DFT results

* trigonal RuNi2Si6 (P-3m1): PET-OMat-S (machine-learned potential) shear modulus (Hill average) 31.46 GPa, Young's modulus (Hill average) 88.30 GPa, elastic constant C11 187.5 GPa, elastic constant C12 130.3 GPa, elastic constant C13 126.3 GPa, elastic constant C33 232.8 GPa
* tetragonal Ca2NbTiO6 (P4/mmm): SevenNet-l3i5 (machine-learned potential) shear modulus (Hill average) 72.84 GPa, Young's modulus (Hill average) 191.8 GPa, elastic constant C11 265.8 GPa, elastic constant C12 159.3 GPa, elastic constant C13 96.38 GPa, elastic constant C33 331.1 GPa
* Ti2MoCo2Si3 (Cmcm): SevenNet-l3i5 (machine-learned potential) shear modulus (Hill average) 73.51 GPa, Young's modulus (Hill average) 196.1 GPa, highest zone-centre vibration of the computed cell 492.0 cm⁻¹, energy of mixing from Ti3Co2Si3 and Mo3Co2Si3 in the Cmcm structure -59.71 meV/atom
* L12 AlCu3: PBEsol shear modulus (Hill average) 53.52 GPa, Young's modulus (Hill average) 143.5 GPa, energy of mixing from Al and Cu in the Fm-3m structure -183.7 meV/atom, Poisson's ratio (Hill average) 0.341, longitudinal speed of sound in a polycrystal 5.430 km/s, transverse speed of sound in a polycrystal 2.668 km/s; vs experiment: AlCu3 (bcc, Im-3m): Young's modulus = 81.4 GPa (polycrystal, 873 K)
* rhombohedral Ga3Al2NP4 (R3m): SevenNet-0 (machine-learned potential) shear modulus (Hill average) 31.32 GPa, Young's modulus (Hill average) 83.62 GPa, elastic constant C11 125.4 GPa, elastic constant C12 69.50 GPa, elastic constant C13 55.91 GPa, elastic constant C33 147.1 GPa
* rock-salt aluminum nitride: PBE shear modulus (Hill average) 213.3 GPa, Young's modulus (Hill average) 498.4 GPa, elastic constant C11 419.1 GPa, elastic constant C12 166.1 GPa, elastic constant C44 302.8 GPa, Poisson's ratio (Hill average) 0.168; vs experiment: AlN (P63mc): shear modulus = 137 GPa (ceramic, 298 K, hot-pressed), Poisson's ratio = 0.24 (ceramic, substrate material); AlN (hexagonal, P63mc): Young's modulus = 350 GPa (ceramic, approximate)
* MgZn5O6 (P31m): MACE-MPA-0 (machine-learned potential) shear modulus (Hill average) 40.59 GPa, Young's modulus (Hill average) 110.2 GPa, highest zone-centre vibration of the computed cell 506.2 cm⁻¹, energy of mixing from ZnO and MgO in the P63mc structure -3.189 meV/atom, Poisson's ratio (Hill average) 0.358, longitudinal speed of sound in a polycrystal 6.051 km/s
* rhombohedral MgZn4SSe4 (R3m): PET-OMat-S (machine-learned potential) shear modulus (Hill average) 25.24 GPa, Young's modulus (Hill average) 65.62 GPa, elastic constant C11 94.18 GPa, elastic constant C12 36.87 GPa, elastic constant C13 31.31 GPa, elastic constant C33 105.0 GPa
* rhombohedral Mg2InGa3O8 (R-3m): PBEsol shear modulus (Hill average) 72.32 GPa, Young's modulus (Hill average) 189.2 GPa, elastic constant C11 273.9 GPa, elastic constant C12 114.6 GPa, elastic constant C13 98.32 GPa, elastic constant C33 310.4 GPa
* cubic CoAg3 (Pm-3m): MACE-MPA-0 (machine-learned potential) (remark: not the ground state) shear modulus (Hill average) 35.52 GPa, Young's modulus (Hill average) 95.29 GPa, highest zone-centre vibration of the computed cell 165.3 cm⁻¹, energy of mixing from Ag and Co in the Fm-3m structure 347.4 meV/atom, Poisson's ratio (Hill average) 0.341, longitudinal speed of sound in a polycrystal 3.913 km/s
* hexagonal Au2CuSn3 (P-6m2): MACE-MPA-0 (machine-learned potential) shear modulus (Hill average) 16.61 GPa, Young's modulus (Hill average) 46.20 GPa, elastic constant C11 89.13 GPa, elastic constant C12 67.47 GPa, elastic constant C13 53.04 GPa, elastic constant C33 108.2 GPa
* Cd2TeSe (P-4m2): optB88-vdW shear modulus (Hill average) 12.49 GPa, Young's modulus (Hill average) 34.03 GPa, highest zone-centre vibration of the computed cell 163.5 cm⁻¹, energy of mixing from CdTe and CdSe in the F-43m structure 12.41 meV/atom, Poisson's ratio (Hill average) 0.363, longitudinal speed of sound in a polycrystal 3.277 km/s
* orthorhombic TiPtSiGe (Pmn21): PET-OMAD-S (machine-learned potential) shear modulus (Hill average) 53.06 GPa, Young's modulus (Hill average) 141.8 GPa, Poisson's ratio (Hill average) 0.336, longitudinal speed of sound in a polycrystal 4.864 km/s, transverse speed of sound in a polycrystal 2.418 km/s, elastic Debye temperature 322.5 K
* rhombohedral La2YH6F3 (R-3m): SevenNet-l3i5 (machine-learned potential) shear modulus (Hill average) 23.10 GPa, Young's modulus (Hill average) 63.87 GPa, highest zone-centre vibration of the computed cell 1754 cm⁻¹, energy of mixing from LaH2F and YH2F in the P6/mmm structure 6.026 meV/atom
* orthorhombic Ti2HfCN2 (Imm2): PET-OMat-S (machine-learned potential) shear modulus (Hill average) 162.5 GPa, Young's modulus (Hill average) 400.9 GPa
* hexagonal Hf3Ru3BiAsP (P-6): PET-OMat-S (machine-learned potential) shear modulus (Hill average) 61.30 GPa, Young's modulus (Hill average) 161.9 GPa, highest zone-centre vibration of the computed cell 338.8 cm⁻¹, energy of mixing from Hf3Ru3BiAs2 and Hf3Ru3BiP2 in the P3 structure -11.55 meV/atom, Poisson's ratio (Hill average) 0.321, longitudinal speed of sound in a polycrystal 4.350 km/s
* ZnO (F-43m): LDA shear modulus (Hill average) 40.35 GPa, Young's modulus (Hill average) 111.7 GPa, elastic constant C11 186.2 GPa, elastic constant C12 147.9 GPa, elastic constant C44 66.11 GPa; vs experiment: ZnO (P63mc): Young's modulus = 125 GPa (ceramic, approximate, extrapolated to zero porosity, ultrasonic velocity); ZnO (wurtzite, P63mc): shear modulus = 43 GPa (Voigt average from measured single-crystal stiffnesses)
* CuInSSe (Cc): PBE shear modulus (Hill average) 23.01 GPa, Young's modulus (Hill average) 61.03 GPa
* trigonal TaNbC (P3m1): MACE-MPA-0 (machine-learned potential) shear modulus (Hill average) 105.0 GPa, Young's modulus (Hill average) 277.4 GPa, elastic constant C11 438.6 GPa, elastic constant C12 166.0 GPa, elastic constant C13 166.8 GPa, elastic constant C33 458.4 GPa
* rhombohedral InGaS3 (R32): SevenNet-l3i5 (machine-learned potential) shear modulus (Hill average) 18.11 GPa, Young's modulus (Hill average) 50.39 GPa, elastic constant C11 120.1 GPa, elastic constant C12 77.09 GPa, elastic constant C13 46.86 GPa, elastic constant C33 115.6 GPa
* Hf3Ti5Si8 (Pm): SevenNet-l3i5 (machine-learned potential) shear modulus (Hill average) 78.21 GPa, Young's modulus (Hill average) 199.5 GPa, Poisson's ratio (Hill average) 0.276
* orthorhombic Cs2Y2Cd2Te5Se (Amm2): PET-OMat-S+D3(BJ) (machine-learned potential) shear modulus (Hill average) 15.04 GPa, Young's modulus (Hill average) 37.21 GPa, highest zone-centre vibration of the computed cell 182.2 cm⁻¹, energy of mixing from CsYCdSe3 and CsYCdTe3 in the Cmcm structure -0.973 meV/atom, Poisson's ratio (Hill average) 0.237, longitudinal speed of sound in a polycrystal 2.831 km/s
* triclinic Zn3CdSe4O12 (P-1): SevenNet-0 (machine-learned potential) shear modulus (Hill average) 24.83 GPa, Young's modulus (Hill average) 66.62 GPa, highest zone-centre vibration of the computed cell 725.4 cm⁻¹, energy of mixing from CdSeO3 and ZnSeO3 in the Pnma structure 3.131 meV/atom, Poisson's ratio (Hill average) 0.342, longitudinal speed of sound in a polycrystal 4.386 km/s
* TiPdSi2 (Pmn21): PET-MAD-S 1.6 (machine-learned potential) shear modulus (Hill average) 49.11 GPa, Young's modulus (Hill average) 131.8 GPa, Poisson's ratio (Hill average) 0.343, longitudinal speed of sound in a polycrystal 5.783 km/s, transverse speed of sound in a polycrystal 2.830 km/s, elastic Debye temperature 390.4 K
* cubic AlB3P4 (P-43m): LDA shear modulus (Hill average) 105.3 GPa, Young's modulus (Hill average) 253.3 GPa, elastic constant C11 254.4 GPa, elastic constant C12 85.79 GPa, elastic constant C44 122.2 GPa
* monoclinic In2GaSc2AlN6 (Cm): PET-OMAD-S (machine-learned potential) shear modulus (Hill average) 60.42 GPa, Young's modulus (Hill average) 160.0 GPa, highest zone-centre vibration of the computed cell 660.9 cm⁻¹, energy of mixing from In2GaAl3N6 and In2GaSc3N6 in the P31m structure -6.982 meV/atom
* Ag3HgLi12 (Pm-3m): SevenNet-l3i5 (machine-learned potential) shear modulus (Hill average) 5.86 GPa, Young's modulus (Hill average) 16.04 GPa, highest zone-centre vibration of the computed cell 324.2 cm⁻¹, energy of mixing from HgLi3 and AgLi3 in the Fm-3m structure 5.212 meV/atom, Poisson's ratio (Hill average) 0.370
* rhombohedral TaTi4C5 (R-3m): GFN1-xTB (tight binding) shear modulus (Hill average) 162.0 GPa, Young's modulus (Hill average) 404.2 GPa, elastic constant C11 489.8 GPa, elastic constant C12 159.6 GPa, elastic constant C13 164.4 GPa, elastic constant C33 443.3 GPa
* trigonal K2Sn2CTe (P3m1): PET-OMat-S (machine-learned potential) shear modulus (Hill average) 14.66 GPa, Young's modulus (Hill average) 35.96 GPa, elastic constant C11 51.17 GPa, elastic constant C12 8.68 GPa, elastic constant C13 8.39 GPa, elastic constant C33 44.03 GPa
* FeCoO2 (P4/mmm): MACE-MPA-0 (machine-learned potential) (remark: not the ground state) shear modulus (Hill average) 67.57 GPa, Young's modulus (Hill average) 179.9 GPa, elastic constant C11 274.9 GPa, elastic constant C12 113.1 GPa, elastic constant C13 148.3 GPa, elastic constant C33 231.8 GPa
* rhombohedral HfZr5N8 (R-3m): PET-MAD-S 1.6 (machine-learned potential) shear modulus (Hill average) 98.28 GPa, Young's modulus (Hill average) 256.6 GPa, highest zone-centre vibration of the computed cell 805.0 cm⁻¹, energy of mixing from Hf3N4 and Zr3N4 in the Fd-3m structure -3.773 meV/atom, Poisson's ratio (Hill average) 0.305, longitudinal speed of sound in a polycrystal 7.299 km/s
* monoclinic MgCdZn2Si2O8 (C2): MACE-MPA-0+D3(BJ) (machine-learned potential) (remark: doubtful: it relaxed to a cell whose proportions differ from the given one's by over 8%) shear modulus (Hill average) 31.71 GPa, Young's modulus (Hill average) 84.62 GPa, highest zone-centre vibration of the computed cell 890.8 cm⁻¹, energy of mixing from CdZnSiO4 and MgZnSiO4 in the I212121 structure 10.89 meV/atom, Poisson's ratio (Hill average) 0.334, longitudinal speed of sound in a polycrystal 5.286 km/s